monoclinic Y₂SiC₂N₆ (No. 12) was studied in PBEsol (remark: doubtful: the cell and its end members may not have kept one structure), where its energy of mixing from Y2C3N6 and Y2Si3N6 in the C2/m structure equals 262.9 meV/atom. Within PBEsol, orthorhombic Y₂Si₂CN₆ (No. 71) (remark: doubtful: the cell and its end members may not have kept one structure) is found to have an energy of mixing from Y2C3N6 and Y2Si3N6 in the C2/m structure of 230.4 meV/atom.